Compound; Space group; Method; Energy of formation [eV/atom]
C₁₄H₁₈; P2₁/c; r²SCAN+rVV10; 0.07
strontium rhodium silicide SrRh₄Si₃; P4/mmm; DFT-r2SCAN; -0.91